At the r²SCAN level, TiCu<sub>2</sub>Sb (space group No. 123) shows a 450 nm reflectance of 46 %, a 550 nm reflectance of 43 %, a 633 nm reflectance of 48 % and a 650 nm reflectance of 48 %. According to r²SCAN, Sn<sub>4</sub>In<sub>3</sub>ZnBa<sub>2</sub> (space group No. 115) has a 450 nm reflectance of 61 %, a 550 nm reflectance of 61 %, a 633 nm reflectance of 60 % and a 650 nm reflectance of 59 %. According to r²SCAN, PdRh<sub>4</sub>Ta<sub>3</sub> (space group No. 51) has a 450 nm reflectance of 57 %, a 550 nm reflectance of 58 %, a 633 nm reflectance of 58 % and a 650 nm reflectance of 58 %. At the r²SCAN level, Ga<sub>5</sub>Mg<sub>4</sub>Sc (space group No. 123) shows a 450 nm reflectance of 64 %, a 550 nm reflectance of 72 %, a 633 nm reflectance of 77 % and a 650 nm reflectance of 78 %.